Calculated properties

Calculations on K4AgAuSb2 (C2/m) with SCAN (remark: doubtful: it includes the strain energy of another functional's geometry) yield an energy of mixing from K2AuSb and K2AgSb in the Cmcm structure of -1.043 meV/atom.